{"compound": "wurtzite GaN with Sc on 16.7% of the cation sites, with the dopants filling whole columns along c", "system": "stress-free, Ga40Sc8N48 cell, uniform polarization reversal through the layered hexagonal structure", "method": "r2SCAN meta-GGA", "remark": "not checked against measurements", "polarisation switching barrier [meV per formula unit]": 353.6, "ΔE between final and initial polarization states, E_final − E_initial, with dopants kept on their original sites [meV per formula unit]": 0.0}
{"compound": "aqueous conversion of [Ru(NO3)2(H2O)4]⁺ (octahedral, doublet, ligand bound by 2 O) to [Ru(NO3)2(H2O)3]⁺ (octahedral, doublet, ligand bound by 3 O)", "system": "balanced by liquid water; ligand, in any protonation state: nitrate", "method": "ωB97M-V/SMD//B3LYP-D4 with no outer waters", "remark": "not checked against measurements", "standard-state Gibbs free energy change (25 °C) [kJ/mol]": 23.0}
{"compound": "W_Mo point defect in suspended monolayer 2H-MoSe2", "method": "rev-vdW-DF2", "remark": "not checked against measurements", "neutral formation energy with elemental references body-centred cubic tungsten and molybdenum [eV]": 0.35}
{"compound": "gas-phase reaction Hf(CH3)2Cp2 + cyclo[OSiH2OSiH2OSiH2] → Hf(OSiH2OSiH2OSiH2CH3)(CH3)Cp2", "system": "second reactant: a molecular model of a siloxane ring of three Si; surface modeled: silica", "method": "r2SCAN-D4//ωB97X-D3(BJ)", "remark": "not checked against measurements", "Δ‡H at 298 K (singlet PES, referenced to separated reactants) [kJ/mol]": 77.2}
{"compound": "TiN(111), with a full layer of O in the places of the next N, and H on one O in three", "system": "C atom (in C5H9N2, which has no bond to the surface; bonded to H, C and N; one of 2 alike) of reacted 1,3-dimethylimidazol-2-ylidene (turned into C5H9N2 (with H from the slab, with no bond to the surface)), coverage 1.08 per nm²", "method": "RPBE ΔSCF on r2SCAN+rVV10 geometries", "remark": "not checked against measurements; an idealized termination; other products may be lower; the hole is probably overscreened in this small cell; a charge-transfer final state, so the main line may lie higher", "core-level C 1s binding-energy shift (relative to C bonded to H, C and N in gaseous IMe, after adding the adsorbate-free surface's work function) [eV]": -0.98}
{"compound": "wurtzite AlN with silicon substituted on 6.25% of cation sites and a compensating cation-vacancy concentration of 2.08% of cation sites", "system": "(0001) film at -1% biaxial strain, one quasi-random Al44Si3N48 cell", "method": "DFT (PBEsol)", "remark": "the same calculation in r2SCAN+rVV10 missed its lab check", "εxx^∞ (x ⊥ c)": 4.53, "optical dielectric constant along the c-axis": 4.78}
{"compound": "aqueous-phase reaction of OH⁻ with the hydrogen-terminated Si10 cage that cleaves the Si(OH)F-Si bond at an edge site representing the (100) surface", "system": "3 further explicit waters, etchant at 1 mol/L, associative path", "method": "ωB97M-V/C-PCM//B3LYP-D4", "remark": "this method missed its lab check", "ΔG‡ at 25 °C (maximum rise in G from the reactants or any prior minimum) [kJ/mol]": 53.0, "log10 of the reaction rate per bond in 1/s from the Eyring equation at 25 °C with 1 M etchant": 3.5}
{"compound": "ferroelectric o-phase (Pca21) Hf0.5Zr0.5O2 (001) layer between two grounded Mo (111) contacts", "system": "8 cation planes thick, ordered alloy, bcc Mo strained to fit the film, abrupt single-domain model, polarization counted from cubic fluorite", "method": "LDA on r2SCAN+rVV10 geometries", "remark": "the same calculation in r2SCAN+rVV10 missed its lab check; the electrode is strained by up to 6.3%; an electrode reconstructed; includes any change in the interface's bonding", "ferroelectric modulation of the electron barrier height (polarisation away from minus towards the electrode) [eV]": -0.71}
{"compound": "Si2N2O", "space_group": "Cmc21", "system": "C on N's site next to a vacancy of O, charge +2, spin 1/2, about C1 symmetry, nucleus: O with 2 Si at 1.62 Å, 2.81 Å from the atom with the most spin", "method": "HSE06 hybrid DFT", "principal component of A(¹⁷O) with the smallest absolute value [MHz]": -1.90, "oxygen-17 hyperfine interaction tensor eigenvalue with the middle absolute value [MHz]": -1.95, "¹⁷O HFC principal value Aii (greatest in magnitude) [MHz]": -12.4, "core spin-polarisation contribution to A_iso(¹⁷O) [MHz]": 2.61}
{"compound": "α-quartz SiO2", "space_group": "P3221", "system": "Mg on Si's site next to interstitial F, charge -2, spin 1/2, about C1 symmetry, nucleus: Si with 4 O at 1.59 to 1.62 Å, 3.25 Å from the atom with the most spin", "method": "HSE06 hybrid DFT", "N↑ − N↓ in the atom's Voronoi cell [electrons]": -0.001}
{"compound": "the reaction 3 Ir(C2H4)2Cp(g) + 5 SiH4(g) → Ir3Si5(s) + 3 CpH(g) + 6 C2H4(g) + 17/2 H2(g)", "method": "RPBE//rev-vdW-DF2", "remark": "this method missed its lab check, putting depositions too far uphill", "ΔE_elec of reaction [eV]": -5.83, "thermodynamic driving force as ΔG of reaction at 200 °C, each gas at 1 bar [eV]": -12.10, "thermodynamic driving force as ΔG of reaction at 300 °C, each gas at 1 bar [eV]": -13.32, "thermodynamic driving force as ΔG of reaction at 400 °C, each gas at 1 bar [eV]": -14.55}
{"compound": "a 3-layer stack of WS2 in AbA BcB CaC stacking", "system": "sites lettered from the bottom, anions in capitals, doped by two symmetric gates, carriers at 300 K, atoms held fixed", "method": "rev-vdW-DF2", "remark": "not checked against measurements", "fraction of the added charge held by layer 1 from the bottom with the stack doped to 0.3×10¹³ holes per cm²": 0.16, "fraction of the added charge held by layer 2 from the bottom with the stack doped to 0.3×10¹³ holes per cm²": 0.57, "fraction of the added charge held by layer 3 from the bottom with the stack doped to 0.3×10¹³ holes per cm²": 0.28, "fraction of the added charge held by layer 1 from the bottom with the stack doped to 0.3×10¹³ electrons per cm²": 0.41, "fraction of the added charge held by layer 2 from the bottom with the stack doped to 0.3×10¹³ electrons per cm²": 0.43, "fraction of the added charge held by layer 3 from the bottom with the stack doped to 0.3×10¹³ electrons per cm²": 0.16}
{"compound": "bare tungsten(110)", "system": "WOCl4 adsorbed on a full inhibitor layer of butanethiol (bound by BuSH → C4H9* + S* + ½ H2; 2.7 per nm²), 1.48 nm² cell, gas at 10 Pa", "method": "transition-state theory on rev-vdW-DF2//r2SCAN+rVV10", "remark": "not checked against measurements; each molecule is taken to wait as the bound ion; the adsorbed precursor is ionized, so this holds only at about one per cell; with estimated vibrations", "log10(equilibrium coverage) of the molecularly adsorbed species at 400 °C, as a fraction of sites and with reactions neglected": -3.5}
{"compound": "amorphous In2O3", "system": "In atom (with a share of the trapped electrons; neighbours O at 2.06, 2.07, 2.19 and 2.23 Å; nearest metal In at 2.99 Å; 3.21 Å from the defect) at interstitial H (charge -1; as a hydroxyl; nearest metals In at 2.6 Å, In at 2.7 Å, In at 2.7 Å, In at 3.2 Å and In at 3.2 Å)", "method": "r2SCAN ΔSCF", "remark": "not checked against measurements; a learned potential made the glass; it may ionize in a larger cell; metals trap two of the electrons, and in HSE06 such forms are almost never as stable as charge +1; includes a lasting rearrangement of the glass; without the cell's charged background, about 0.2 eV higher per unit of positive charge", "ΔBE(In 3d) relative to the In mean in the defect-free film [eV]": -0.52}
{"compound": "AlH3Cl on the (0001) surface of ruthenium", "method": "rev-vdW-DF2", "remark": "this method missed its lab check", "formation energy with Al(s), HCl(g) and H2(g) as reference states [eV]": -4.38}
{"compound": "*BN(C(CH3)(NCH3))(CH3) dissociation to *Me-amd + *B on Rh(111)", "system": "Me-amd: N,N'-dimethylacetamidinate", "method": "rev-vdW-DF2", "remark": "not checked against measurements", "ΔE of reaction with adsorbates at infinite separation [eV]": 1.00}